1. hexagonal InGaO3 (P63/mmc), +1.5% shear strain between [0001] and [11-20]: r2SCAN (remark: without LO-TO splitting) highest phonon wavenumber at q = 0 (without LO–TO splitting) 674 cm^-1
2. CaReF6 (R-3), +1% biaxial strain in the (11-20) plane: PBEsol highest spin moment of any atom 1.702 μB, ΔE vs. the undeformed cell 0.364 meV per atom, mean in-plane normal stress in the tension-positive convention 0.496 GPa
3. NbSnS$_2$Se$_2$ (P$\bar{3}$m1, No. 164), (0001) in-plane biaxial strain of +2.4%: r2SCAN electronic density of states near the Fermi level (within about 0.2 eV) 0.395 states/eV per atom
4. Ca2SbF (Pmmn): PET-MAD-S 1.6 (machine-learned potential) (remark: without LO-TO splitting) highest phonon wavenumber at q = 0 (without LO–TO splitting) 297 cm^-1
5. chalcopyrite MgSiAs$_2$, pressurized to 2 GPa: r2SCAN (remark: without LO-TO splitting) highest phonon wavenumber at q = 0 (without LO–TO splitting) 405 cm^-1
6. La$_5$YSc$_2$O$_{12}$ (P1, No. 1): HSE06 volumetric mass density 5.535 g/cm^3, average nearest-neighbour interatomic distance 2.206 Å, lattice parameter a 6.814 Å, b lattice parameter 6.854 Å, cell parameter along the c axis 6.863 Å, average bond length from Y to its 6 closest atoms 2.313 Å
7. Ta$_4$Al (I4/m, No. 87): PBEsol E$_f$ -0.03 eV/atom; vs measured: Ta4Al (phase not stated): formation enthalpy = -43.5 kJ/mol (298 K, Knudsen effusion mass spectrometry)
8. Ag4Zn2Si2Se5S3 (P1): PBEsol average bond length from Se to its 4 closest atoms 2.498 Å